DFT results

Within transition-state theory on r2SCAN+rVV10 (no better than guessing on published processes), the initial uptake of tetrakis(dimethylamido)hafnium after the inhibitor (dimethylamino)trimethylsilane (100 Pa; a layer with a one-molecule gap in each cell wherever it stays) on clean molybdenum (110) versus OH-terminated amorphous HfO$_{2}$ (6.7 OH/nm²) (precursor pressure of 10 Pa) (remark: this method missed its lab check on sticking probabilities; first steps on ideal surfaces, not a film's selectivity; one patch of a glass that a learned potential made; this approach missed its lab check on selectivity; uptake on HfO2 is rough; uptake on Mo(110) may be too high) is found to have a log10 uptake rate on Mo(110) minus log10 uptake rate on HfO$_{2}$ at 150 °C of 0.0 and a log10 uptake rate on Mo(110) minus log10 uptake rate on HfO$_{2}$ at 250 °C of 0.0.